Simulation summary

crystal  space group  method  atomic volume [Å^3/atom]
tetragonal WV2CN2  I4/mmm, No. 139  HSE06  9